formula	case	method	remark	result
HCN adsorbed on silicon-terminated Mo3Si(110) after deposition of 17.7 at./nm² of silicon	1.35 nm² cell	rev-vdW-DF2	the search may have missed a lower arrangement of the layer	shortest bond from adsorbate C to surface Si 1.93 Å; shortest bond from adsorbate N to surface Si 1.77 Å; C-H bond length within the adsorbate 1.10 Å; C-N bond length within the adsorbate 1.50 Å
CH3C(CH2)NH2 adsorbed on Co/Si-terminated CoSi2(110)	-	rev-vdW-DF2	-	shortest bond from adsorbate C to surface Si 1.95 Å; shortest bond from adsorbate N to surface Co 2.08 Å; longest C-C bond length within the adsorbate 1.53 Å; C-N bond length within the adsorbate 1.51 Å